Simulation summary

Calculations on the reaction of [Ti(OH)4(H2O)2] with C5H8O2 in water to give [Ti(C5H7O2)(OH)3(H2O)] and 2 H2O (ligand, in any protonation state: acetylacetonate) with ωB97M-V/SMD//B3LYP-D4 with 12 explicit outer waters plus a DLPNO-CCSD(T) correction found without them (remark: not checked against measurements, and ωB97M-V/SMD's mean absolute error on binding constants is 1.8 log units) yield a log10 of the equilibrium constant at 25 °C of 7.6.
Calculations on the complexation reaction [Ta(C2O4)(OH)3(H2O)] + C2H2O4 ⇌ [TaO(C2HO4)(C2O4)(H2O)2] + H2O in aqueous medium (ligand, in any protonation state: oxalate) with DLPNO-CCSD(T)/CBS//B3LYP-D4 plus ωB97M-V/SMD solvation with no outer waters (remark: not checked against measurements, and ωB97M-V/SMD's mean absolute error on binding constants is 8.1 log units) yield a log10 of the equilibrium constant at 25 °C of 1.1.